Task: estimate the HSE06 result for CdNaP (space group F-43m, no. 216) (at the lattice parameters of NaCdAs).
Answer: theoretical band gap 0.55 eV

Task: estimate the PBEsol result for Be2Si2BiSb3 (space group C2, no. 5).
Answer: volume per atom 24.8 A^3/atom

Q: What does r2SCAN give for Al2GaPAs2 (space group P3m1, no. 156) (under biaxial strain of +2.4% in the (0001) plane)?
A: The total energy per atom referenced to zero strain is 13.69 meV atom⁻¹ and the mean in-plane stress σ_∥ (positive = tensile) is 4.037 GPa.

Task: estimate the HSE06 result for La3As2Sb (space group P-3m1, no. 164).
Answer: density of states within about 0.2 eV of the Fermi energy 0.063 states/eV per atom, Voigt–Reuss–Hill shear modulus 40.41 GPa, E_Hill 100.3 GPa, C11 114.3 GPa, C12 33.35 GPa and C13 45.61 GPa

Task: estimate the r2SCAN result for GaTa2C (space group R-3m, no. 166).
Answer: ρ_calc 12.82 g cm⁻³, average distance from each atom to its closest neighbor 2.336 Å, lattice parameter a 3.122 Å, unit-cell edge length c 20.43 Å and minimum Ga–neighbor distance d_min 2.845 Å
As measured, GaTa2C (P63/mmc) has a density of 13.05 g/cm³ (theoretical density from lattice parameters).

Q: What does r2SCAN give for Sc4CS3 (space group I4/mmm, no. 139)?
A: The density of states within about 0.2 eV of the Fermi energy is 0.361 states/eV per atom.

Q: What does PBEsol+SOC give for CdAu2Ce (space group Fm-3m, no. 225)?
A: The maximum spin magnetic moment on a single atom is 0.048 μ_B.

Q: What does r2SCAN give for Sn4SSeTe2 (space group R-3m, no. 166) (at 1.5 GPa)?
A: The change in cell volume is -2.844 %.